At the rev-vdW-DF2 level, an ordered monolayer of the phosphonic acid C10H6F17O3P (R-PO(OH)2 → RPO3* + H2, R = 1H,1H,2H,2H-perfluorodecyl) on pristine Au(111) (2.75 molecules/nm², 1 per cell) (remark: without the herringbone reconstruction) shows a no. of gauche bonds in tails of 0 per cell, an avg. no. of bonds to substrate of 3 per molecule and an average O(molecule)–Au(surface) bond distance of 2.15 angstrom.